Task: estimate the r2SCAN result for CaCuO2 (C2/m).
Answer: electron effective mass 9.60 m_0

Task: estimate the r2SCAN result for TiV5Mo6 (Immm).
Answer: plasma frequency 6.78 eV, root-mean-square Fermi velocity 5.38 ×10⁵ m/s, interconnect figure of merit ρλ 6.48 ×10⁻¹⁶ Ω m², minimum plasma energy ħω_p 6.22 eV, ħω_p (max) 7.49 eV and ρ × λ (best axis) 5.46 ×10⁻¹⁶ Ω m²

Task: estimate the r2SCAN+U shifted to the HSE06 gap result for Mg3Fe4Mo6O24 (P-1).
Answer: refractive index in the long-wavelength limit 2.17, clamped-ion dielectric permittivity ε(∞) 4.70, n(589 nm) 2.36, zero-frequency electronic birefringence Δn(0) 0.092, Δn(589 nm) 0.160 and photon energy at which the direct absorption coefficient reaches 1 μm⁻¹ 1.99 eV

Q: What does r2SCAN give for La2Cu3GaAl4 (P-4m2)?
A: The ΔEf is -0.5 eV/atom.

Task: estimate the r2SCAN result for Rh2ZrAl (Fm-3m).
Answer: plasma frequency 4.34 eV, root-mean-square Fermi velocity 3.56 ×10⁵ m/s and interconnect figure of merit ρλ 10.7 ×10⁻¹⁶ Ω m²

Q: What does r2SCAN give for Ba2SnGe2 (Cmmm)?
A: The Vzz at the Ba nucleus is 6.92 ×10²¹ V/m², the Ba quadrupolar asymmetry parameter ηQ is 0.35, the absolute value of the nuclear quadrupole coupling constant of barium is 39.5 MHz, the highest NQR transition frequency for Ba is 20.1 MHz, the Vzz at the Sn nucleus is -25.9 ×10²¹ V/m² and the Sn quadrupolar asymmetry parameter ηQ is 0.73.

Task: estimate the r2SCAN result for ScAuSi (P2_1/m).
Answer: calculated band gap including spin-orbit coupling 0.00 eV

Task: estimate the r2SCAN+U result for CrZrVO6 (P4_2nm).
Answer: average spin moment per Cr atom including induced moments 3 μ_B

Q: What does r2SCAN give for GeIrSe (P2_1/c)?
A: The average QTAIM charge of Ge is 0.67 e, the average QTAIM charge of Ir is -0.33 e and the average QTAIM charge of Se is -0.34 e.

Q: What does r2SCAN give for Mg3Zr5 (Pmm2)?
A: The stiffness coefficient c44 is 56.9 GPa, the stiffness coefficient c55 is 57.7 GPa and the stiffness coefficient c66 is 12.1 GPa.

Task: estimate the r2SCAN result for Au5GaAl (Imma).
Answer: orbital-resolved DOS at EF for Au 5d (eV⁻¹ per Au atom) 0.10, orbital-resolved DOS at EF for Ga 4s (eV⁻¹ per Ga atom) 0.11, orbital-resolved DOS at EF for Ga 4p (eV⁻¹ per Ga atom) 0.45 and orbital-resolved DOS at EF for Al 3p (eV⁻¹ per Al atom) 0.37

Task: estimate the r2SCAN result for Sc4CoGa (C2/c).
Answer: worst-axis ρ0λ 33.2 ×10⁻¹⁶ Ω m² and degree of spin polarization of the current -8 %

Task: estimate the r2SCAN+rVV10 result for Ag2OsBr6 (R-3).
Answer: ΔEf -0.3 eV/atom

Q: What does r2SCAN give for C7H10NO5P (P-1)?
A: The Eg (r2SCAN, no SOC) is 3.75 eV.

Task: estimate the r2SCAN+rVV10 shifted to the HSE06 gap result for Tl2Ca3Br8 (C2/m).
Answer: refractive index in the long-wavelength limit 1.83, clamped-ion dielectric permittivity ε(∞) 3.37, n(589 nm) 1.88, zero-frequency electronic birefringence Δn(0) 0.031, Δn(589 nm) 0.036 and constringence 25

Q: What does r2SCAN give for LaPd4Te2 (P42/mnm)?
A: The worst-axis ρ0λ is 45.5 ×10⁻¹⁶ Ω m².